DFT results

Q: What does SOGGA11 give for AsS3F (space group Pc) (remark: doubtful)?
A: The electron band mass is 1.29 m_e.

Task: estimate the HISS result for carbon diselenide (space group Pbcn) (at 6 GPa).
Answer: electron band mass 0.55 m_e

Task: estimate the GGA-PBEsol result for high tridymite (silica) (+1.5% shear strain between [11-20] and [0001]).
Answer: electron band mass 0.58 m_e
As measured, SiO2 (amorphous) has an electron mass of 0.5 m_e (film, tunnelling effective mass, thermally grown thin oxide, Fowler-Nordheim tunnelling).

Q: What does LDA give for C7H3IN4 (space group P21) (remark: doubtful)?
A: The electron band mass is 8.82 m_e.

Task: estimate the rev-vdW-DF2 result for C6H13ClN2 (space group Cmc21) (at 3 GPa).
Answer: electron band mass 1.01 m_e

Q: What does HSE give for LaGaN2 (space group P3121) (-1.2% uniaxial strain along [0001])?
A: The electron band mass is 0.85 m_e.

Task: estimate the LDA result for cubic aluminum nitride (space group F-43m) (+1.5% shear strain between [110] and [001]) (remark: doubtful).
Answer: electron band mass 0.37 m_e

Q: What does mBJ give for In2AlSb3 (space group Cm)?
A: The electron band mass is 0.07 m_e.

Task: estimate the LDA result for barium magnesium fluoride (space group Cmcm) (+3% uniaxial strain along [010]).
Answer: electron band mass 0.50 m_e

Task: estimate the r²SCAN result for BeCd5Te6 (space group P3m1) (+2.4% biaxial strain in the (11-20) plane, other dimensions held).
Answer: electron band mass 0.10 m_e

Q: What does GGA-PBEsol give for C4Te6 (space group P21/c)?
A: The electron band mass is 0.60 m_e.

Q: What does r²SCAN give for SbScO3 (space group R3m)?
A: The electron band mass is 0.61 m_e.

Q: What does rVV10 give for C3HClTe3 (space group P21/c)?
A: The electron band mass is 0.99 m_e.

Q: What does AM05 give for anticotunnite lithium oxide (+3% biaxial strain in the (100) plane)?
A: The electron band mass is 0.73 m_e.

Q: What does GGA-PBEsol give for CsGeF3 (space group R3c)?
A: The electron band mass is 1.09 m_e.

Q: What does GGA-PBEsol give for Ga3AlN4 (space group P3m1) (+1.6% uniaxial strain along [0001], other dimensions held)?
A: The electron band mass is 0.20 m_e.